Simulation summary

Formula & Space group & Theory & Remark & Formation energy [eV atom⁻¹] \\
\hline
GaB4As2P2Sb & P1 & PBEsol & - & -0.06 \\
WCr$_4$V$_3$ & Im$\bar{3}$m, No. 229 & r²SCAN & - & 0.06 \\
Al$_4$GaIn$_5$P$_6$Sb$_4$ & Cm, No. 8 & PBEsol & - & -0.16 \\
BaPbCa$_2$SbBiS & I4mm, No. 107 & r²SCAN & - & -1.20 \\
GaZn$_2$Hf$_2$ & Cmmm, No. 65 & rev-vdW-DF2 & doubtful: it includes the strain energy of another functional's geometry & -0.31 \\
In$_2$Pt$_3$PdCa$_4$ & P1, No. 1 & r²SCAN & - & -0.94 \\
CuC$_2$N$_3$ & Cmcm, No. 63 & rVV10 & - & 0.24 \\
Pt$_4$RuTa & F$\bar{4}$3m, No. 216 & MACE-MPA-0 (machine-learned potential) & - & -0.01 \\